CSe₂ (P4₂/mnm, No. 136), under an applied pressure of 4.5 GPa by HSE06+D3 => mean electron effective mass 0.55 electron masses
Li6PO5I (F-43m) by MS0 => mean electron effective mass 0.53 electron masses
Ca₂Sc₂O₅ (P4/mmm, No. 123) by r2SCAN meta-GGA => mean electron effective mass 0.77 electron masses
Ruddlesden-Popper Sr2TiO4 (I4/mmm), +1% biaxial strain in the (001) plane by DFT (PBEsol) (remark: doubtful) => mean electron effective mass 0.60 electron masses
Ba3ZnAs2O (P4/mmm) by optB88-vdW => mean electron effective mass 0.32 electron masses
BiInS₃ (R3m, No. 160) by r²SCAN+D4 => mean electron effective mass 0.26 electron masses
Rb₂SBr₄ (I4/mmm, No. 139) by rSCAN => mean electron effective mass 0.75 electron masses
NaCdI₃ (R-3, No. 148), biaxial ε_∥ = +2%, (0001) plane by GLLB-SC => mean electron effective mass 0.36 electron masses
Mg₂Hg₂S₃Se (R3m, No. 160) by HSE06 hybrid DFT => mean electron effective mass 0.15 electron masses
C₇H₅NS₅ (P-1, No. 2), uniaxial [100] strain of -1% by HISS => mean electron effective mass 1.58 electron masses
Ca₂Al₂Te₅ (P-3m1, No. 164) by rev-vdW-DF2 => mean electron effective mass 0.14 electron masses
KAg₂PSe₄ (I222, No. 23), using the KAu₂PSe₄ cell parameters by HSE06 hybrid DFT (remark: doubtful) => mean electron effective mass 0.30 electron masses
R-Nb₂O₅ (C2/m, No. 12), +1.5% (100) biaxial strain, out-of-plane dimension fixed by HSE06 hybrid DFT => mean electron effective mass 0.73 electron masses [lab value: Nb2O5 (α): electron mass 4 m_e (oxygen-deficient, n-type, Seebeck effect)]
θ-Al₂O₃, +2.25% shear, axes [100] and [010] by mBJ (remark: doubtful: the differences between the cells may be largely numerical noise or rounding) => mean electron effective mass 0.43 electron masses
C₅N₄ (R3c, No. 161), under an applied pressure of 2 GPa by PBEsol+D3(BJ) => mean electron effective mass 1.69 electron masses
C₁₆H₁₀ZnN₄O₂ (P-1, No. 2), under an applied pressure of 3 GPa by HSE06+D3(BJ) (remark: doubtful) => mean electron effective mass 5.46 electron masses